Computed values

1. wurtzite GaN (space group P63mc), In on Ga's site next to a vacancy of Ga, charge -2, spin 1/2, about Cs symmetry, nucleus: N with 2 Ga at 1.90 Å and 1 In at 2.07 Å, with the most spin: r²SCAN on HSE06 geometries (remark: in a test radical the isotropic part was over 25% off the all-electron value) isotropic ¹⁴N hyperfine coupling a 61.5 MHz, axial ¹⁴N hyperfine coupling b (A∥ = a + 2b) 35.6 MHz
2. wurtzite AlN, Li_Al-Vac_N associate, charge 0, spin 1/2, about Cs symmetry, nucleus: N with 4 Al at 1.84 to 1.93 Å, 3.14 Å from the atom with the most spin, mean of 2 alike: PBEsol on HSE06 geometries isotropic ¹⁴N hyperfine coupling a 4.68 MHz, axial ¹⁴N hyperfine coupling b (A∥ = a + 2b) 1.35 MHz, quadrupole coupling eQVzz/h of ¹⁴N 0.39 MHz, net spin on the atom (in its Voronoi cell) 0.028 electrons
3. BN (space group F-43m), C_N-Vac_N associate, charge -1, spin 1/2, about Cs symmetry, nucleus: N with 4 B at 1.53 to 1.58 Å, 4.01 Å from the atom with the most spin, mean of 2 alike: r²SCAN on HSE06 geometries (remark: in a test radical the isotropic part was over 25% off the all-electron value) isotropic ¹⁴N hyperfine coupling a 10.8 MHz, axial ¹⁴N hyperfine coupling b (A∥ = a + 2b) 1.06 MHz